## a-InGaZnO4 (low density, 5.53 g/cc), In atom (with a share of the trapped electrons; neighbours O at 2.14, 2.18, 2.18 and 2.59 Å; nearest metal Zn at 2.64 Å; 2.88 Å from the defect) at an O vacancy holding one H (charge -1; as H on metal; the missing O was bonded to 1 Ga and 2 Zn; nearest metals Ga at 1.8 Å, Zn at 2.1 Å, Zn at 2.6 Å, In at 2.9 Å and Ga at 3.1 Å)
HSE06 on r2SCAN geometries results
remark: such values missed their lab check, which had only other elements; a learned potential made the glass; the structure isn't a minimum in HSE06; it may ionize in a larger cell; metals trap two of the electrons, and in HSE06 such forms are almost never as stable as charge +1; includes a lasting rearrangement of the glass
¹¹⁵In NQCC (C_Q): -364 MHz
EFG asymmetry parameter η: 0.52

## amorphous In-Ga-Zn oxide (In:Ga:Zn = 3:1:2), In atom (bonded to 6 O; 3.92 Å from the defect) at an O vacancy holding two H (charge 0; as two H on metals; the missing O was bonded to 2 In, 1 Ga and 1 Zn; nearest metals In at 2.1 Å, In at 2.1 Å, Ga at 2.3 Å, Zn at 2.8 Å and Ga at 3.3 Å)
HSE06 on r2SCAN geometries results
remark: such values missed their lab check, which had only other elements; a learned potential made the glass; includes a lasting rearrangement of the glass
¹¹⁵In NQCC (C_Q): 260 MHz

## amorphous 10:1:1 indium-gallium-zinc oxide, In atom (bonded to 6 O; to 5 O without the defect; 3.52 Å from the defect) at interstitial H (charge -1; as H on metal; nearest metals In at 1.8 Å, In at 1.9 Å, Ga at 3.1 Å, Ga at 3.3 Å and In at 3.3 Å)
HSE06 on r2SCAN geometries results
remark: such values missed their lab check, which had only other elements; a learned potential made the glass; usually not the lowest form at this charge; includes a lasting rearrangement of the glass
¹¹⁵In NQCC (C_Q): -109 MHz

## amorphous 2:2:1 indium-gallium-zinc oxide, In atom (bonded to 5 O; 2.69 Å from the defect) at interstitial H (charge +1; as a hydroxyl; nearest metals Zn at 2.4 Å, In at 2.6 Å, In at 2.7 Å, Zn at 2.8 Å and Ga at 2.9 Å)
LAK on r2SCAN geometries results
remark: such values missed their lab check, which had only other elements; a learned potential made the glass
¹¹⁵In NQCC (C_Q): -154 MHz

## amorphous In-Ga-O with In:Ga = 2:1, In atom (bonded to 6 O at 2.08 to 2.30 Å), no defects, quench #2
HSE06 on r2SCAN geometries results
remark: such values missed their lab check, which had only other elements; a learned potential made the glass; the sign means little, as η is near 1
¹¹⁵In NQCC (C_Q): -166 MHz

## amorphous In2O3 (a-In2O3), In atom (bonded to 5 O; to 6 O without the defect; 2.52 Å from the defect) at an O vacancy (charge +2; the missing O was bonded to 3 In; nearest metals In at 2.5 Å, In at 2.7 Å, In at 2.8 Å, In at 2.9 Å and In at 3.6 Å)
LAK on r2SCAN geometries results
remark: such values missed their lab check, which had only other elements; a learned potential made the glass
¹¹⁵In NQCC (C_Q): 260 MHz

## amorphous 2:1:1 indium-gallium-zinc oxide, In atom (bonded to 4 O; 3.50 Å from the defect) at interstitial H (charge -1; as H on metal; nearest metals In at 1.9 Å, In at 1.9 Å, In at 2.9 Å, Zn at 3.3 Å and Ga at 3.4 Å)
DFT-r2SCAN results
remark: such values missed their lab check, which had only other elements; a learned potential made the glass; usually not the lowest form at this charge
¹¹⁵In NQCC (C_Q): -315 MHz
EFG asymmetry parameter η: 0.71

## amorphous 2:1:2 indium-gallium-zinc oxide, In atom (neighbours O at 2.00, 2.06, 2.08 and 2.12 Å; nearest metal Ga at 3.15 Å; 2.1 Å from the defect) at an O vacancy (charge +2; the missing O was bonded to 3 In and 1 Zn; nearest metals In at 2.1 Å, Zn at 2.1 Å, In at 2.3 Å, In at 2.7 Å and In at 3.3 Å)
DFT-r2SCAN results
remark: such values missed their lab check, which had only other elements; a learned potential made the glass
¹¹⁵In NQCC (C_Q): -295 MHz
EFG asymmetry parameter η: 0.77

## amorphous In-Ga-Zn oxide (In:Ga:Zn = 1:1:2), In atom (bonded to 5 O; 3.43 Å from the defect) at interstitial H (charge +1; as a hydroxyl; nearest metals Zn at 2.4 Å, Zn at 2.6 Å, Zn at 2.9 Å, In at 2.9 Å and In at 3.4 Å)
HSE06 on r2SCAN geometries results
remark: such values missed their lab check, which had only other elements; a learned potential made the glass
¹¹⁵In NQCC (C_Q): 283 MHz

## amorphous In-Zn-O with In:Zn = 1:3, In atom (bonded to 6 O and 1 H; to 6 O without the defect; 2.09 Å from the defect) at an O vacancy holding one H (charge -1; as H on metal; the missing O was bonded to 1 In and 3 Zn; nearest metals In at 1.4 Å, Zn at 1.8 Å, Zn at 2.1 Å, Zn at 2.7 Å and Zn at 3.3 Å)
LAK on r2SCAN geometries results
remark: such values missed their lab check, which had only other elements; a learned potential made the glass; it may ionize in a larger cell; metals trap two of the electrons, and in HSE06 such forms are almost never as stable as charge +1
¹¹⁵In NQCC (C_Q): 110 MHz

## amorphous 4:1:1 indium-gallium-zinc oxide, In atom (bonded to 6 O at 2.05 to 2.63 Å), no defects, quench #2
r2SCAN with semicore states results
remark: such values missed their lab check, which had only other elements; a learned potential made the glass
¹¹⁵In NQCC (C_Q): 389 MHz

## amorphous In-Ga-Zn oxide (In:Ga:Zn = 5:1:6), In atom (bonded to 5 O; to 6 O without the defect; 2.13 Å from the defect) at an O vacancy (charge 0; the missing O was bonded to 4 In; nearest metals In at 1.5 Å, In at 2.1 Å, In at 2.2 Å, In at 2.6 Å and Zn at 3.7 Å)
HSE06 on r2SCAN geometries results
remark: such values missed their lab check, which had only other elements; a learned potential made the glass
¹¹⁵In NQCC (C_Q): -195 MHz

## amorphous 4:2:3 indium-gallium-zinc oxide, In atom (bonded to 6 O at 2.12 to 2.39 Å), no defects, quench #4
r2SCAN with semicore states results
remark: such values missed their lab check, which had only other elements; a learned potential made the glass
¹¹⁵In NQCC (C_Q): -187 MHz

## amorphous In-Ga-O with In:Ga = 3:1, In atom (bonded to 5 O at 2.03 to 2.31 Å), no defects, quench #2
r2SCAN with semicore states results
remark: such values missed their lab check, which had only other elements; a learned potential made the glass
¹¹⁵In NQCC (C_Q): 232 MHz

## amorphous 1:4:1 indium-gallium-zinc oxide, In atom (bonded to 5 O at 2.03 to 2.52 Å), no defects, quench #1
r2SCAN with semicore states results
remark: such values missed their lab check, which had only other elements; a learned potential made the glass
¹¹⁵In NQCC (C_Q): -258 MHz

## amorphous 5:1:3 indium-gallium-zinc oxide, In atom (neighbours O at 2.06, 2.09, 2.12, 2.19 and 2.32 Å; nearest metal In at 3.06 Å; 2.27 Å from the defect) at an O vacancy (charge +2; the missing O was bonded to 3 In; nearest metals In at 2.3 Å, In at 2.6 Å, In at 2.6 Å, Zn at 2.9 Å and In at 2.9 Å)
DFT-r2SCAN results
remark: such values missed their lab check, which had only other elements; a learned potential made the glass
¹¹⁵In NQCC (C_Q): -216 MHz
EFG asymmetry parameter η: 0.43

## amorphous 2:1:3 indium-gallium-zinc oxide, In atom (bonded to 6 O; 2.56 Å from the defect) at interstitial H (charge +1; as a hydroxyl; nearest metals In at 2.3 Å, Zn at 2.5 Å, In at 2.6 Å, Zn at 3.0 Å and In at 3.1 Å)
LAK on r2SCAN geometries results
remark: such values missed their lab check, which had only other elements; a learned potential made the glass
¹¹⁵In NQCC (C_Q): -78 MHz

## amorphous 1:2:1 indium-gallium-zinc oxide, In atom (with a share of the trapped electrons; neighbours O at 2.06, 2.07, 2.26 and 2.32 Å; nearest metal In at 2.92 Å; 5.35 Å from the defect) at interstitial H (charge -1; as a hydroxyl; nearest metals In at 2.5 Å, In at 2.6 Å, In at 2.6 Å, Ga at 2.9 Å and In at 3.0 Å)
HSE06 on r2SCAN geometries results
remark: such values missed their lab check, which had only other elements; a learned potential made the glass; it may ionize in a larger cell; metals trap two of the electrons, and in HSE06 such forms are almost never as stable as charge +1; includes a lasting rearrangement of the glass
¹¹⁵In NQCC (C_Q): -303 MHz
EFG asymmetry parameter η: 0.85

## amorphous 1:3:2 indium-gallium-zinc oxide, In atom (bonded to 5 O at 2.06 to 2.55 Å), no defects, quench #3
HSE06 on r2SCAN geometries results
remark: such values missed their lab check, which had only other elements; a learned potential made the glass; the sign means little, as η is near 1
¹¹⁵In NQCC (C_Q): 258 MHz

## amorphous In-Ga oxide (In:Ga = 1:2), In atom (with a share of the trapped electrons; neighbours O at 2.21, 2.28, 2.32 and 2.48 Å; nearest metal Ga at 2.95 Å; 1.77 Å from the defect) at an O vacancy (charge 0; the missing O was bonded to 2 In and 2 Ga; nearest metals Ga at 1.8 Å, In at 1.8 Å, Ga at 2.2 Å, In at 2.8 Å and Ga at 3.5 Å)
DFT-r2SCAN results
remark: such values missed their lab check, which had only other elements; a learned potential made the glass; includes a lasting rearrangement of the glass; the sign means little, as η is near 1
¹¹⁵In NQCC (C_Q): -96 MHz
EFG asymmetry parameter η: 0.92

## amorphous In-Zn-O with In:Zn = 1:1, In atom (bonded to 5 O; to 6 O without the defect; 2.53 Å from the defect) at an O vacancy holding two H (charge 0; as two H on metals; the missing O was bonded to 4 In; nearest metals In at 2.1 Å, In at 2.1 Å, In at 2.3 Å, In at 2.5 Å and In at 3.5 Å)
DFT-r2SCAN results
remark: such values missed their lab check, which had only other elements; a learned potential made the glass; includes a lasting rearrangement of the glass
¹¹⁵In NQCC (C_Q): -214 MHz
EFG asymmetry parameter η: 0.84

## amorphous In-Ga oxide (In:Ga = 1:1), In atom (bonded to 7 O; 3.23 Å from the defect) at interstitial H (charge +1; as a hydroxyl; nearest metals Ga at 2.3 Å, Ga at 2.3 Å, Ga at 2.5 Å, Ga at 2.9 Å and In at 3.2 Å)
HSE06 on r2SCAN geometries results
remark: such values missed their lab check, which had only other elements; a learned potential made the glass
¹¹⁵In NQCC (C_Q): -241 MHz